PBE run on Ga6PAs5(010) in Cm, 6.1 Å film finished: E_surf = 0.6 J/m²
PBE run on NbPS(001) in Immm, 11.9 Å film finished: E_surf = 1.2 J/m²
r²SCAN+rVV10 run on L21 AlMn2V(110), 4.1 Å film (remark: doubtful: it includes the strain energy of another functional's geometry) finished: E_surf = 2.2 J/m²
PBEsol run on magnesium zinc selenide (MgZnSe2) in P3m1, (11-20) surface plane, 8.2 Å film finished: E_surf = 0.4 J/m²
PET-OMat-S (machine-learned potential) run on alpha-Ti(11-20) in P63/mmc, 5.9 Å film finished: E_surf = 1.8 J/m²; vs measured: Ti (P63/mmc): mean surface energy = 1.7 J/m²
r2SCAN run on IrSn2 in Fm-3m, (111) surface, 14.7 Å film (remark: doubtful: it includes the strain energy of another functional's geometry) finished: E_surf = 0.8 J/m²
PET-OMat-S (machine-learned potential) run on β-Ag2Te(001) in P21/c, 7.7 Å film finished: E_surf = 0.1 J/m²
r2SCAN run on tetragonal scheelite VBiO4(001), 5.8 Å film (remark: doubtful: it includes the strain energy of another functional's geometry) finished: E_surf = 0.4 J/m²
PW91 run on WRuO4 in Cmmm, (100) surface, 6.8 Å film (remark: doubtful: it includes the strain energy of another functional's geometry) finished: E_surf = 1.1 J/m²
PBE run on Zn2Hg3Se2Te3(11-20) in R3m, 6.7 Å film finished: E_surf = 0.1 J/m²
MACE-MPA-0 (machine-learned potential) run on scandium platinum silicide (Sc2Pt3Si2) in Pbam, (010) surface plane, 4.3 Å film finished: E_surf = 1.5 J/m²
PET-OMAD-S (machine-learned potential) run on W2MoGeSi5 in Cm, (010) surface, 9.1 Å film finished: E_surf = 2.1 J/m²
r2SCAN run on Ag-Al compound Ag4Al in R-3m, (10-11) surface plane, 7.5 Å film finished: E_surf = 0.9 J/m²
r2SCAN run on niobium nitride (NbN) in I41md, (110) surface plane, 4.1 Å film finished: E_surf = 2.8 J/m²
RPBE run on Li-In compound Li3In in Fm-3m, (110) surface plane, 9.4 Å film (remark: doubtful: it includes the strain energy of another functional's geometry) finished: E_surf = 0.6 J/m²
PET-OMat-S (machine-learned potential) run on thenardite (Na2SO4), (001) surface plane, 6.2 Å film finished: E_surf = 0.3 J/m²
SevenNet-0+D3(BJ) (machine-learned potential) run on orthorhombic V2O5(010) in Pmmn, 5.8 Å film finished: E_surf = 0.7 J/m²
PET-OMAD-S (machine-learned potential) run on orthorhombic PdGe(001), 12.4 Å film finished: E_surf = 1.3 J/m²
revPBE run on CrNi3 in I4/mmm, (100) surface, 3.5 Å film (remark: not the ground state; doubtful: it includes the strain energy of another functional's geometry) finished: E_surf = 2.5 J/m²
PBEsol run on InBP2(11-20) in P3m1, 5.5 Å film (remark: doubtful: it includes the strain energy of another functional's geometry) finished: E_surf = 0.4 J/m²
PBE+D3 run on Cd-Ag compound CdAg in P-6m2, (11-20) surface plane, 10.5 Å film (remark: doubtful: it includes the strain energy of another functional's geometry) finished: E_surf = 1.2 J/m²
LDA run on Fe-Co-Ni compound Fe2CoNi in Imm2, (100) surface plane, 7.4 Å film (remark: doubtful: it includes the strain energy of another functional's geometry) finished: E_surf = 2.9 J/m²
MACE-MPA-0 (machine-learned potential) run on tungsten molybdenum silicide (WMoSi4) in C2/m, (100) surface plane, 12.2 Å film finished: E_surf = 2.2 J/m²
PBE run on scheelite-type HfSiO4(001), 10.5 Å film finished: E_surf = 0.9 J/m²
r2SCAN run on Ni-Cu compound NiCu3 in R-3m, (11-20) surface plane, 3.7 Å film (remark: doubtful: it includes the strain energy of another functional's geometry) finished: E_surf = 2.0 J/m²
MACE-MPA-0 (machine-learned potential) run on lithium zinc germanide (Li2ZnGe) in F-43m, (110) surface plane, 8.6 Å film finished: E_surf = 0.7 J/m²
PET-OMAD-S (machine-learned potential) run on SnPb4S3Te2(010) in I4mm, 6.2 Å film finished: E_surf = 0.1 J/m²
PBE run on iron aluminum fluoride (FeAlF5) in Immm, (100) surface plane, 3.6 Å film (remark: doubtful: it includes the strain energy of another functional's geometry) finished: E_surf = 0.5 J/m²
r2SCAN run on strontium boride (SrB6) in Pm-3m, (110) surface plane, 5.9 Å film finished: E_surf = 2.9 J/m²
revPBE run on BaCd2SbBi(11-20) in P3m1, 4.9 Å film (remark: doubtful: it includes the strain energy of another functional's geometry) finished: E_surf = 0.3 J/m²
SevenNet-l3i5 (machine-learned potential) run on rock-salt BaO(110) in Fm-3m, 7.9 Å film finished: E_surf = 0.6 J/m²
MACE-MPA-0 (machine-learned potential) run on zirconium tantalum carbide (ZrTaC2) in P4/mmm, (110) surface plane, 6.8 Å film finished: E_surf = 2.0 J/m²